DFT results

1. Zr2SnSiO8 (I-4m2), (100) surface, 10.2 Å film: PBE surface energy 0.6 J/m²
2. RuCoSi₂ (P4/mmm), (110) face, t_film = 4.1 Å: PBEsol surface energy 1.7 J/m²
3. Pt₂Ni₂GeSi (P3m1), (112̄0) face, t_film = 5.9 Å: SevenNet-l3i5 (machine-learned potential) surface energy 1.4 J/m²
4. TiTaAl₄ (Amm2), (010) face, t_film = 5.9 Å: PBE surface energy 1.8 J/m²
5. TiWO₅ (Pmn2₁), (100) face, t_film = 5.7 Å: LDA (remark: doubtful: it includes the strain energy of another functional's geometry) surface energy 0.9 J/m²
6. BeZn₂S₂Te (Imm2), (010) face, t_film = 7.8 Å: PBEsol (remark: doubtful: it includes the strain energy of another functional's geometry) surface energy 0.6 J/m²
7. Mg3ZnO4 (C2/m), (010) surface, 6.0 Å film: RPBE (remark: doubtful: it includes the strain energy of another functional's geometry) surface energy 1.7 J/m²
8. CoNiSi₄ (P4/nmm), (100) face, t_film = 5.6 Å: MACE-MPA-0 (machine-learned potential) surface energy 1.4 J/m²
9. Ru₃Ga (P6₃/mmc), (0001) face, t_film = 6.5 Å: BLYP (remark: doubtful: it includes the strain energy of another functional's geometry) surface energy 1.0 J/m²
10. orthorhombic RhGe, (001) face, t_film = 13.0 Å: PBE surface energy 1.4 J/m²
11. TaNb₅P₆ (Imm2), (010) face, t_film = 10.0 Å: PET-MAD-S 1.6 (machine-learned potential) surface energy 2.7 J/m²
12. B2 RhAl (Pm3̄m), (110) face, t_film = 12.7 Å: PBEsol (remark: doubtful: it includes the strain energy of another functional's geometry) surface energy 2.1 J/m²
13. Cs₂SeBr₆ (Fm3̄m), (111) face, t_film = 6.2 Å: PET-MAD-S 1.6 (machine-learned potential) surface energy 0.1 J/m²
14. AlB2-type CrB₂, (112̄0) face, t_film = 4.4 Å: r2SCAN (remark: doubtful: it includes the strain energy of another functional's geometry) surface energy 2.9 J/m²
15. IrNiGe2 (P21/m), (010) surface, 7.2 Å film: PBE (remark: doubtful: it includes the strain energy of another functional's geometry) surface energy 1.5 J/m²
16. RhTe₂ (Pnnm), (100) face, t_film = 10.8 Å: PBE (remark: doubtful: it includes the strain energy of another functional's geometry) surface energy 0.8 J/m²
17. TaNb₂CN₂ (Immm), (001) face, t_film = 4.7 Å: PBE surface energy 1.7 J/m²
18. chalcopyrite CuGaSe₂, (110) face, t_film = 7.8 Å: PBE+D3(BJ) (remark: doubtful: it includes the strain energy of another functional's geometry) surface energy 0.6 J/m²
19. CsCl-type YAu, (110) face, t_film = 5.1 Å: PET-OMAD-S (machine-learned potential) surface energy 0.9 J/m²
20. Fe₂CoPt (Cmcm), (001) face, t_film = 4.1 Å: r2SCAN (remark: doubtful: it includes the strain energy of another functional's geometry) surface energy 1.8 J/m²
21. Nb2AsP (Imm2), (100) surface, 8.4 Å film: PET-OMAD-S (machine-learned potential) surface energy 2.5 J/m²
22. TiMo (Cmmm), (010) surface, 11.5 Å film: WC (remark: doubtful: it includes the strain energy of another functional's geometry) surface energy 2.4 J/m²
23. Cs₂RbI₃ (I4/mmm), (110) face, t_film = 3.8 Å: PET-MAD-S 1.6 (machine-learned potential) surface energy 0.1 J/m²
24. TaAsP (C2/m), (010) face, t_film = 10.0 Å: PBEsol surface energy 2.0 J/m²